Simulation summary

[PBE0-D3(BJ)//ωB97X-D3(BJ)] protolytic elimination of HCl from SiCl4 + CH3CH(CH3)OH to form SiCl3OCH(CH3)2 in the gas phase: enthalpy change from reactants to products at 298 K = -27.6 kJ/mol
[PW6B95-D3(BJ)//ωB97X-D3(BJ)] gas-phase metathesis of Al(CH3)2Cl with SiH3N(CH3)2 to form Al(N(CH3)2)(CH3)Cl and SiH3CH3 (remark: not checked against measurements): enthalpy change from reactants to products at 298 K = -43.8 kJ/mol
[ωB97M-V//PBE0-D3(BJ)] the gas-phase reaction SnH3(iPr) → SnH2 + C3H8 (remark: not checked against measurements): reaction enthalpy change, ΔH_rxn (298 K) = 49.4 kJ/mol, free energy change ΔG for the reaction at 298 K, 1 bar = 6 kJ/mol, free energy change ΔG for the reaction at 500 K, 1 bar = -23 kJ/mol, free energy change ΔG for the reaction at 700 K, 1 bar = -51 kJ/mol
[ωB97M(2)//PBE0-D3(BJ)] gas-phase reaction Al(dmap)3 + H2O → Al(OH)(dmap)2 + Hdmap, dmap: 1-dimethylamino-2-propoxo (remark: not checked against measurements): reaction enthalpy change, ΔH_rxn (298 K) = -5.3 kJ/mol
[PW6B95-D3(BJ)//ωB97X-D3(BJ)] gas-phase reaction Ru(EtCp)2 + C6H5OH → Ru(OC6H5)(EtCp) + EtCpH, second reactant: a molecular model of a phenolic hydroxyl; surface modeled: an oxidised carbon mask, or a resist; EtCpH: 1-ethylcyclopentadiene (remark: not checked against measurements; the new group bends back onto the metal, which a surface may not allow): enthalpy change from reactants to products at 298 K = 225.2 kJ/mol
[r2SCAN-D4//ωB97X-D3(BJ)] RhCl(PF3) + NH3 → RhH(NH2)Cl(PF3) (gas phase, oxidative addition) (remark: the same calculation in ωB97M-V missed its lab check on transition metals' reaction enthalpies; a species has a lower, rearranged form): enthalpy change from reactants to products at 298 K = -76.2 kJ/mol
[ωB97M(2)//PBE0-D3(BJ)] gas-phase reaction LaCp3 + H2O → LaCp2(OH) + CpH (remark: not checked against measurements): reaction enthalpy change, ΔH_rxn (298 K) = 58.0 kJ/mol
[CCSD(T)//ωB97X-D3(BJ)] gas-phase ligand-exchange reaction MoCl5 + AlI3 → MoCl4I + AlClI2 (remark: not checked against measurements): enthalpy change from reactants to products at 298 K = -27.5 kJ/mol